DFT results

1. GaAlN2 (space group Pmc21): r²SCAN constant-volume temperature coefficient of the bandgap at room temperature -0.35 meV/K, zero-point vibrational correction to the bandgap without lattice expansion -280 meV, constant-volume vibrational band-gap renormalisation at room temperature -335 meV
2. InAl2Sb3 (space group Cc): r2SCAN+rVV10 per-axis rms displacement of In atoms from equilibrium at 298 K 0.118 angstrom, per-axis rms displacement of Al atoms from equilibrium at 298 K 0.110 angstrom, per-axis rms displacement of Sb atoms from equilibrium at 298 K 0.105 angstrom